First-principles data

Formula & Symmetry & System & Method & Remark & Result \\
\hline
BaNdInO4 & P21/c & (10-1) surface, ending in O over O and BaInO, from the bulk band edges & DFT-HSE06 & 4f levels left out & IP 6.11 eV \\
MgPSeS2 & C2/m & Se vacancy, in the growth that favours it most & r2SCAN+rVV10 with HSE06 band edges & further charges may be stable & formation energy with the Fermi level at midgap 1.02 eV \\